Simulation summary

- hydroxylated m-HfO2(-111) (2.3 terminal OH/nm², 2.3 bridging OH/nm²), reaction BuSH → SBu* + H* (by S-H scission; BuSH = butanethiol), 1.31 nm² cell, gas at 10 Pa: transition-state theory on optB88-vdW//r²SCAN+rVV10 (remark: r2SCAN+rVV10 missed its lab check on sticking probabilities; the product can fall back, so it assumes a further step that takes 1 s; with estimated vibrations) log10(net TOF / s⁻¹) at 150 °C, without competing reactions -1.6, log10(net TOF / s⁻¹) at 250 °C, without competing reactions -3.7, log10(net TOF / s⁻¹) at 350 °C, without competing reactions -5.4, log10(net TOF / s⁻¹) at 450 °C, without competing reactions -6.6
- clean Cu(111), reaction C2H5S* → C2H5* + S* at a full inhibitor layer of diethyl disulfide (bound by Et2S2 → 2 C2H5S*; 2.7 per nm²), 1.48 nm² cell: optB88-vdW//r²SCAN+rVV10 (remark: r2SCAN+rVV10 missed its lab check on layers' densities and losses) kinetic barrier 1.16 eV